First-principles data

r2SCAN predicts that Ti5SiSb2 (I4/mcm) has a mass density of 6.14 g/cm3, a decomposition energy ΔEd (compound minus competing phases) of -36 meV atom⁻¹, a crystal binding energy relative to isolated atoms of 4.85 eV atom⁻¹ and an electronic density of states at the Fermi level N(EF) of 0.79 per eV per atom.
r2SCAN+rVV10 predicts that Au4TiTe4 (P-43m) has a mass density of 9.07 g/cm3, a decomposition energy ΔEd (compound minus competing phases) of 131 meV atom⁻¹ and a crystal binding energy relative to isolated atoms of 3.53 eV atom⁻¹.
r2SCAN+rVV10 predicts that the cesium magnesium chloride CsMgCl3 (P6_3/mmc) has a mass density of 3.19 g/cm3, a decomposition energy ΔEd (compound minus competing phases) of -26 meV atom⁻¹ and a crystal binding energy relative to isolated atoms of 3.66 eV atom⁻¹. As measured, it has a density of 3.07 g/cm³ (hexagonal, CsNiCl3 type, single crystal, directly measured density).
rev-vdW-DF2 predicts that Ca2Ti2O5Cl2 (I4/mmm) has a mass density of 3.21 g/cm3 and a decomposition energy ΔEd (compound minus competing phases) of 6 meV atom⁻¹.
r2SCAN+rVV10 predicts that the bismuth chloride BiCl3 (Pnma) has a mass density of 5.04 g/cm3 and a crystal binding energy relative to isolated atoms of 2.84 eV atom⁻¹. In the lab, BiCl3 (Pna21) shows a density of 4.75 g/cm³ (given as specific gravity) and a cohesive energy of 951.2 kJ/mol (298.15 K, enthalpy of atomisation at 298 K).
r2SCAN+rVV10 gives BaThPt2 intermetallic (Pmmn) a mass density of 11.81 g/cm3, a decomposition energy ΔEd (compound minus competing phases) of -5 meV atom⁻¹, a crystal binding energy relative to isolated atoms of 6.29 eV atom⁻¹ and an electronic density of states at the Fermi level N(EF) of 0.68 per eV per atom.
r2SCAN predicts that baddeleyite-type TaON has a mass density of 10.95 g/cm3, a decomposition energy ΔEd (compound minus competing phases) of -53 meV atom⁻¹ and a crystal binding energy relative to isolated atoms of 7.37 eV atom⁻¹.
r2SCAN predicts that Sr3H2(BH4)2F2 (Cc) has a mass density of 2.96 g/cm3, a decomposition energy ΔEd (compound minus competing phases) of 2 meV atom⁻¹ and a crystal binding energy relative to isolated atoms of 3.66 eV atom⁻¹.